According to HSE06 on r2SCAN geometries, an In atom (neighbours O at 2.14, 2.14, 2.15, 2.19 and 2.22 Å; H at 2.06 Å; nearest metal In at 3.19 Å; 2.06 Å from the defect) at an O vacancy holding one H (charge +1; as H on metal; the missing O was bonded to 3 In; nearest metals In at 2.1 Å, In at 2.2 Å, In at 2.2 Å, In at 3.0 Å and In at 3.5 Å) in amorphous In-Ga-Zn-O (In:Ga:Zn = 4:1:1) (remark: such values missed their lab check, which had only other elements; a learned potential made the glass) has a quadrupole coupling C_Q of ¹¹⁵In of 109 MHz and a field-gradient asymmetry η of 0.66. According to ωB97M-V/SMD//B3LYP-D4 with no outer waters, Co(C7H5O2)(H2O)5⁺ (aq) (octahedral, quartet, ligand bound by 1 carboxyl O; ligand, in any protonation state: benzoate) has an intrinsic atomic orbital charge on Co of 1.42 e, an intrinsic atomic orbital charge on the benzoate ligand of -0.77 e, a mean intrinsic atomic orbital charge per water ligand of 0.07 e, an intrinsic atomic orbital charge on the most positive H of 0.435 e and a spin population on Co of 2.80.